r²SCAN gives Hf3FeRu2 (P4/mmm) a C11 of 381 GPa, a C12 of 99.2 GPa, a C13 of 96.9 GPa, a C33 of 379 GPa, a C44 of 79.0 GPa and a C66 of 82.6 GPa.